Crystal	System	Method	Remark	Initial-state Bader charge of Ir (no core hole) [e]	net Bader charge of the core-ionized iridium atom, core-hole charge included [e]	Peak-to-peak variation of the initial-state iridium 4f7/2 shift among like atoms [eV]
bare Ir(111)	surface Ir atom (bonded to 9 Ir, and to S of the adsorbate; 0.1 Å above the adsorbate-free surface's top heavy atom; one of 3 alike) beside reacted COS (split into CO (on Ir) and S (on Ir)), coverage 0.98 per nm²	r²SCAN on r²SCAN+rVV10 geometries	other products may be lower	0.02	-0.13	0.06